Q: What does HSE06 give for a Si dangling bond (three Si back bonds) near the interface of HfO$_{2}$/SiO$_{2}$/Si(001) (0.4 Å into the Si from interface 1, the upper (001) face of Si against SiO2, total charge +1, reaction: Si-H + H on an anion → bare Si + H2) (remark: one path at one site in one model; the reactants have a lower arrangement; the products have a lower arrangement; this method missed its lab check)?
A: The ΔE = E$_{final}$ − E$_{initial}$ is 0.37 eV.

Q: What does r2SCAN+rVV10 give for one Ar atom on free-standing pristine monolayer InSe (at the bottom of the physisorption potential well)?
A: The calculated HOMO–LUMO gap at the Γ point in a periodic sheet of 64 atoms is 2.14 eV.

Q: What does r2SCAN molecular dynamics give for the O primary knock-on atom (PKA) in hafnium(IV) oxide (HfO$_{2}$) (monoclinic baddeleyite structure, axes a < b < c, β = 99°, bonded to 4 Hf, 192-atom cell at 0 K, kicked about 3° off the line of one of its bonds, towards that neighbour, 3° from pointing at a bonded neighbour, 53° from the c axis, on a line that passes 0.1 Å from the Hf atom 2.1 Å ahead, one trajectory after a recoil of 35.7 eV)?
A: The final number of hafnium vacancies (V_Hf) is 0.00, the final number of oxygen vacancies (V_O) is 1, the number of displaced atoms remaining (interstitial, off-site or antisite) is 2, the number of replacement atoms (excluding antisites) is 1 and the distance between the initial and final positions of the primary knock-on atom (PKA) is 4.4 Å.

Task: estimate the a collision-limit estimate on ωB97M-V//PBE0-D3(BJ) result for the gas-phase reaction ZrPh(OMe)3 → Zr(OMe)3 + Ph (remark: not checked against measurements).
Answer: maximum possible log10 k∞ at 200 °C, k∞ in s⁻¹ -18.4, maximum possible log10 k∞ at 300 °C, k∞ in s⁻¹ -11.7 and maximum possible log10 k∞ at 400 °C, k∞ in s⁻¹ -7.1

Q: What does harmonic transition-state theory on optB88-vdW//rev-vdW-DF2 give for the reaction AlH2(Me-amd)* → AlH(Me-amd)* + H* on Ir(111) (Me-amd: N,N'-dimethylacetamidinate) (remark: the same calculation in rev-vdW-DF2 missed its lab check on barriers; a bond is so stretched that an adsorbate may be little more than its pieces)?
A: The base-10 logarithm of the forward reaction rate constant in s⁻¹ at 200 °C is 12.5, the base-10 logarithm of the forward reaction rate constant in s⁻¹ at 300 °C is 12.7, the base-10 logarithm of the forward reaction rate constant in s⁻¹ at 400 °C is 12.8 and the log10 of the site-normalized backward rate constant in s⁻¹ at unit coverages, 300 °C is 12.2.

Task: estimate the r2SCAN+rVV10 result for polar orthorhombic (Pca21) Hf0.5Zr0.5O2 with Gd on 6.25% of the cation sites and compensating vacancies on 1.56% of the O sites ((111) film at -1% biaxial strain, one quasi-random Hf15Zr15Gd2O63 cell, uniform polarization reversal through the tetragonal structure) (remark: the tetragonal structure is distorted).
Answer: average anion displacement relative to the cations 0.549 Å and mean effective charge of an anion over its switching displacement -1.96 e

Task: estimate the rev-vdW-DF2//r2SCAN+rVV10 result for the reaction [C6H5N]H* + MoCp2H2 → [C6H5N]MoH(C5H5)2* + H2 (MoCp2H2 = bis(cyclopentadienyl)dihydridomolybdenum) at a full inhibitor layer of aniline (bound by aniline → C6H6N* + ½ H2; 4.5 per nm²), less one molecule per cell, on pristine TiN(100) (simulation cell cross-section 1.78 nm²) (remark: not checked against measurements; a higher saddle may lie on the way; a spectator ligand has slipped on or left its metal; an unconfirmed saddle).
Answer: E$_{TS}$ relative to the separated reactants 3.28 eV and reaction barrier from the adsorbed state 3.67 eV

Q: What does PBE0-D3(BJ)//ωB97X-D3(BJ) give for cleavage of the O$_{2}$CH–H bond in gas-phase HCOOH (parent molecule: formic acid) (remark: not checked against measurements)?
A: The 0 K bond dissociation energy is 4.54 eV.

Q: What does HSE06 give for the nitrogen-on-oxygen substitutional defect in amorphous indium-gallium-zinc oxide (In:Ga:Zn molar ratio of 1:4:1) (in place of an O atom that had three Ga nearest neighbors at 1.81, 1.93 and 1.94 Å) (remark: a learned potential made the glass; not checked against measurements, and a related check on crystals missed; a single hole may be bound too weakly; one site in one model)?
A: The trap depth E$_{c}$ − E$_{t}$ (+/0) is 1.07 eV and the trap level E$_{t}$ − E$_{v}$ (+/0) is 2.13 eV.

Q: What does r2SCAN molecular dynamics give for one impact of a neutral 15 eV He atom on adsorbate-free W(100) (incident along the normal, on a line that passes 1.36 Å from W at the top and 1.23 Å from W 1.5 Å below the top, slab at 0 K) (remark: one trajectory, not a mean)?
A: The final kinetic energy of the remaining atoms after 114 fs is 0.80 eV, the increase in potential energy at the end of the 114 fs run is 0.67 eV and the accumulated damping loss E$_{damp}$ to the surrounding solid at the last time step (t = 114 fs) is 0.07 eV.

Q: What does a collision-limit estimate on r2SCAN-D4//PBE0-D3(BJ) give for the gas-phase reaction Fe(dmae)3 → Fe(dmae)2 + dmae (dmae: 2-dimethylaminoethoxo) (remark: not checked against measurements; a ground state's spin is unsure)?
A: The maximum possible log10 k∞ at 200 °C, k∞ in s⁻¹ is -8.2, the maximum possible log10 k∞ at 300 °C, k∞ in s⁻¹ is -3.1 and the maximum possible log10 k∞ at 400 °C, k∞ in s⁻¹ is 0.5.

Q: What does r2SCAN-D4/SMD//B3LYP-D4 give for the F⁻ pathway for Si–O cleavage of the SiO_xN_y model cluster SiF$_{3}$-OSi(NH$_{2}$)$_{3}$ in water (3 additional explicit H₂O, etchant at 1 mol L⁻¹, associative reaction path) (remark: this method missed its lab check)?
A: The ΔG‡ of TS4 (Si–O bond scission) measured from the separated reactants at 25 °C is 9.2 kJ/mol and the ΔG(separated reactants → product complex) at 25 °C is -25.0 kJ/mol.

Task: estimate the LC-ωPBE result for a near-interface Si dangling bond with three Si back-bonds at HfO$_{2}$/Si(001) (0.6 Å into the Si from interface 1, the upper (001) face of Si against HfO2, total charge 0, reaction: Si• + H2O → Si-OH + H) (remark: one path at one site in one model; the released atom ends up bonded, not free; an end point may not be fully relaxed; more than one step, with one saddle converged; not checked against measurements).
Answer: apparent activation energy relative to the separated neutral dangling bond and gas-phase H$_{2}$O 1.48 eV

Q: What does PBEsol on HSE06 geometries give for interstitial C in zinc-blende SiGe [F-43m] (an ordered alloy, charge -1, spin 1/2, about Cs symmetry, nucleus: Si with 1 C at 1.78 Å and 3 Ge at 2.37 to 2.51 Å, 2.79 Å from the atom with the most spin) (remark: the isotropic part lacks core polarization)?
A: The ²⁹Si a$_{iso}$ is -45.5 MHz and the ²⁹Si anisotropic HFCC A$_{aniso}$ (A∥ = A$_{iso}$ + 2A_aniso) is -0.40 MHz.

Task: estimate the binary-encounter-Bethe (BEB) theory on Hartree-Fock orbitals with an ωB97M-V threshold result for gaseous Mo(C4H6) (name: (butadiene)molybdenum) (remark: not checked against measurements; Hartree-Fock's electronic state may differ from DFT's; a ground state's spin is unsure).
Answer: total electron-impact ionization cross section at the peak 17.2 Å² and electron energy at the peak of the ionisation cross section 66 eV

Task: estimate the r2SCAN+rVV10 result for the reaction O-H* + Mo(NMe2)4 → O-Mo(NMe2)3* + HNMe2 (Mo(NMe2)4 = tetrakis(dimethylamido)molybdenum) at a full inhibitor layer of aniline (bound by aniline + OH* → C6H6N* + H2O; 4.5 per nm²) on amorphous Al2O3 with 7.2 OH per nm² (1.11 nm² cell) (remark: not checked against measurements; from a constrained structure, not a true saddle; its electronic state is in doubt; one patch of a glass that a learned potential made; other bonds change too; the slab has a lower form).
Answer: E$_{TS}$ relative to the separated reactants 10.37 eV, reaction barrier from the adsorbed state 11.03 eV and change in transition-state energy due to the inhibitor (inhibited − uninhibited, most favorable site on each) 11.51 eV

Q: What does harmonic transition-state theory on rev-vdW-DF2 give for the reaction Mo(C2H5)F4* → Mo(C2H4)F4* + H* on Mo(110) (remark: this method missed its lab check on barriers)?
A: The base-10 logarithm of the forward reaction rate constant in s⁻¹ at 200 °C is 8.9, the base-10 logarithm of the forward reaction rate constant in s⁻¹ at 300 °C is 9.6, the base-10 logarithm of the forward reaction rate constant in s⁻¹ at 400 °C is 10.1 and the log10 of the site-normalized backward rate constant in s⁻¹ at unit coverages, 300 °C is 2.0.

Task: estimate the binary-encounter-Bethe (BEB) theory on Hartree-Fock orbitals with an ωB97M-V threshold result for gaseous Cu(allyl) (name: (allyl)copper) (remark: not checked against measurements; Hartree-Fock's electronic state may differ from DFT's).
Answer: σ$_{ion}$ (total, electron impact, 8 eV) 0.0518 Å², σ$_{ion}$ (total, electron impact, 10 eV) 0.531 Å², σ$_{ion}$ (total, electron impact, 12 eV) 1.06 Å², σ$_{ion}$ (total, electron impact, 15 eV) 2.11 Å², σ$_{ion}$ (total, electron impact, 20 eV) 4.09 Å² and σ$_{ion}$ (total, electron impact, 30 eV) 7.04 Å²

Q: What does LAK on r2SCAN geometries give for an O atom (bonded to 3 Ga; 3.46 Å from the defect) at interstitial H (charge -1; as H on metal; nearest metals In at 1.8 Å, Ga at 2.1 Å, Ga at 3.1 Å, Ga at 3.4 Å and Ga at 3.7 Å) in amorphous ternary oxide containing indium and gallium in a mole ratio of 1 to 2 (remark: such values missed their lab check; a learned potential made the glass; usually not the lowest form at this charge)?
A: The ¹⁷O NMR quadrupolar coupling parameter C_Q is 4.61 MHz.

Q: What does ωB97M-V with measured sublimation enthalpies give for the reaction 1/2 [RhCl(PF3)2]2(g) → Rh(s) + 2 PF3(g) + Cl(g) (remark: this method missed its lab check)?
A: The reaction enthalpy at 298 K is 2.84 eV.

Task: estimate the B2GP-PLYP-D3(BJ)//ωB97X-D3(BJ) result for the gas-phase dissociative ionization e⁻ + CH2NH2 → NH2CH⁺ + H + 2 e⁻ (parent molecule: aminomethyl radical) (remark: not checked against measurements).
Answer: E$_{th}$ (thermochemical, 0 K) 11.22 eV

Task: estimate the scalar-relativistic r2SCAN result for an isolated system of one neutral nickel atom and one neutral niobium atom (different orbitals for different spins, lowest state found).
Answer: ⟨S^2⟩ at 2 Å separation 3.93

Task: estimate the HSE06 result for Pt$_{Si}$ in β-trisilicon tetranitride [P6$_{3}$/m, No. 176] (charge -1, spin 1/2, about C1 symmetry, nucleus: Si with 4 N at 1.66 to 1.75 Å, 3.18 Å from the atom with the most spin, mean of 2 alike).
Answer: Voronoi atomic spin population ρ 0.009 electrons, atomic s spin population ρ$_{s}$ (PAW sphere) -0.001 electrons and d-orbital spin population in the atom's PAW sphere 0.006 electrons

Task: estimate the r2SCAN+rVV10//rev-vdW-DF2 result for a (011)-oriented surface of platinum monosilicide (PtSi) [Pnma, No. 62] (outer planes as cut: Pt2/Pt2/Si2/Si2 at depths of 0.0/0.4/1.2/2.2 Å, axes: 5.7 × 3.6 × 6.0 Å) (remark: not checked against measurements).
Answer: work function 5.06 eV
In the lab, PtSi (Pnma) shows a work function of 5.4 eV (300 K).

Q: What does rev-vdW-DF2 give for COOH adsorbed on the (010) surface of NiSi with mixed Ni/Si termination (lattice parameters b < a < c) (remark: this method missed its lab check)?
A: The ΔE$_{f}$ (vs. H$_{2}$O(g), CH$_{4}$(g), H$_{2}$(g)) is 0.98 eV.

Task: estimate the DD-PBE0 on HSE06 geometries result for V$_{Ga}$–B$_{Ga}$ in gallium mononitride (GaN) (charge 0, spin 3/2, about C1 symmetry, nucleus: Ga with 4 N at 1.93 to 1.99 Å, 1.99 Å from the atom with the most spin).
Answer: ⁶⁹Ga nuclear quadrupole coupling eQV_zz/h 16.0 MHz and Voronoi atomic spin population ρ -0.007 electrons

Q: What does PBE0-D3(BJ) give for the gas-phase reaction WOCl4 + SiH4 → W(O)HCl3 + SiH3Cl (remark: not checked against measurements)?
A: The ΔrH(298 K) is -8.0 kJ/mol and the reaction entropy ΔS$_{r}$ (298 K, 1 bar) is 32 J/(mol K).

Task: estimate the rev-vdW-DF2//r2SCAN+rVV10 result for the reaction O-H* + Hf(MeCp)2Me(OMe) → O-Hf(MeCp)2Me* + MeOH (first ligand exchange) on α-cristobalite SiO$_{2}$(101) surface with a single-silanol density of 4.9 nm⁻² (periodic surface cell, 1.63 nm²) (remark: r2SCAN+rVV10 missed its lab check on barriers).
Answer: energy barrier measured from the adsorbed state 0.39 eV, E$_{TS}$ relative to separated reactants -0.59 eV, energy barrier of the reverse surface reaction, from adsorbed products 0.68 eV and overall reaction barrier, maximum energy rise from any state to a subsequent state, including product desorption 0.69 eV

Task: estimate the RPBE result for a lone copper adatom at a B step on Cu(111) whose edge has antimony in every second site (remark: the adatom is metastable, as it's lower once it enters or rearranges the surface; the added element's arrangement is assumed).
Answer: E$_{step}$ − E$_{terrace}$ (adatom at the lower step edge) -0.328 eV

Task: estimate the HISS result for an O vacancy with added H and F near the interface of amorphous SiO2 on amorphous InGaZnO4 (model 2) (1.2 Å into the amorphous InGaZnO4 from interface 1) (remark: one site in one model; shallow levels aren't counted).
Answer: Fermi-level-independent charge state in the band gap of amorphous InGaZnO$_{4}$ 2 e

Q: What does PBEsol ΔSCF on r2SCAN+rVV10 geometries give for a surface Ru atom (bonded to 9 Ru, and to N of the adsorbate; 0.1 Å above the adsorbate-free surface's top heavy atom; one of 2 alike) beside intact adsorbed Ti(NMe2)4 on bare Ru(0001) slab (at a coverage of 0.99/nm²) (remark: its lab check passed, but had no case like this)?
A: The BE(Ru 3d5/2) relative to the Fermi edge with single-line experimental calibration is 279.84 eV and the Ru 3d5/2 binding energy shift relative to the substrate peak is -0.15 eV.

Q: What does RPBE give for Sn$_{Pt}$ in platinum (Pt) (remark: the same calculation in PBEsol missed its lab check)?
A: The defect relaxation volume is 4.3 Å³, the dE_f/dε for biaxial strain in the (111) plane, tension positive is -46 meV/% and the strain derivative of the defect formation energy under uniaxial tension along [100] is -10 meV/%.